MACE-MPA-0 (machine-learned potential) gives neutral Va(Sn) in monoclinic CdSnO3 (C2/m) (30-site supercell, all Δμ = 0 relative to the elemental phases) a formation energy of 9.65 eV. DFT-PBE predicts that HgIrO3 (Cmcm) has a formation energy of -0.46 eV/atom. DFT-PBEsol predicts that Bi(Si) in Si (1 out of 54) has a substitution energy of 1.51 eV. DFT-PBEsol predicts that a (001) slab of Pd (around 10 angstroms thick, outermost palladium swapped out for copper) has a work function of 4.59 eV. DFT-PBEsol predicts that L12 Fe3Ni (Pm-3m) (remark: doubtful) has a density of 8.634 g/cm³, a mean distance to the nearest neighbour of 2.487 Å, a lattice constant a of 3.517 Å, a mean distance from Fe to its 12 nearest neighbours of 2.487 Å and a mean distance from Ni to its 12 nearest neighbours of 2.487 Å. DFT-PBEsol predicts that monoclinic HfTaTiVSi8 (Cm) has a density of states within about 0.4 eV of the Fermi level of 0.452 states/eV per atom and an energy of mixing from Hf2TiVSi8 and Ta2TiVSi8 in the Cm structure of 0.127 meV/atom. PET-OMat-S (machine-learned potential) gives Ta2Nb2CN3 (P3m1) a formation energy of -0.96 eV/atom. DFT (LDA) gives the (001) monoclinic HfO2 surface (13.1 Å thick film) a theoretical band gap of 3.64 eV. Experimentally, bulk HfO2 (monoclinic, P21/c) has a band gap of 5.8 eV.